{"compound": "GaIr2Mn4Si", "space_group": "P-4m2", "method": "r2SCAN", "shear elastic modulus [GPa]": 84.1, "Young modulus [GPa]": 216, "negative ratio of transverse to axial strain": 0.28, "ρ [g/cm³]": 10.9, "incompressibility K [GPa]": 165, "elastic anisotropy index Aᵁ": 0.39}
{"compound": "ZrYAs2", "space_group": "R-3m", "method": "r2SCAN", "optical absorption per unit volume of a small spherical particle in water between 400 and 700 nm [μm²/μm³]": 13, "optical absorption per unit volume of a small spherical particle in water between 700 and 1350 nm [μm²/μm³]": 12}
{"compound": "Sc5CS4", "space_group": "I4/m", "method": "r2SCAN", "interband imaginary permittivity ε″ at 3 eV": 4.9, "interband imaginary permittivity ε″ at 5 eV": 7.4}
{"compound": "Zn2Ag3", "space_group": "C2/m", "method": "r2SCAN", "density of states at the Fermi level [per eV per atom]": 0.24}
{"compound": "C5H12CuIN2S", "space_group": "P-1", "method": "r2SCAN+rVV10", "mean net atomic charge of N from Bader analysis [e]": -1.23, "mean net atomic charge of H from Bader analysis [e]": 0.08, "mean net atomic charge of Cu from Bader analysis [e]": 0.59, "mean net atomic charge of C from Bader analysis [e]": 0.29, "mean net atomic charge of S from Bader analysis [e]": 0.10, "mean net atomic charge of I from Bader analysis [e]": -0.63}
{"compound": "Ir2RuLa4", "space_group": "C2/m", "method": "r2SCAN", "mean La Bader volume [Å^3]": 23.3, "mean Ru Bader volume [Å^3]": 26.5, "mean Ir Bader volume [Å^3]": 29.4}
{"compound": "Rh3BaGe2", "space_group": "Imma", "method": "r2SCAN", "N_5d(E_F) of Ba in states/(eV·Ba atom)": 0.11, "N_4d(E_F) of Rh in states/(eV·Rh atom)": 0.34, "N_4s(E_F) of Ge in states/(eV·Ge atom)": 0.022, "N_4p(E_F) of Ge in states/(eV·Ge atom)": 0.25}
{"compound": "Y10C3Bi4", "space_group": "I4/mmm", "method": "r2SCAN+rVV10", "barycentre of the filled part of the Bi 6p band referenced to the Fermi energy [eV]": -3.43}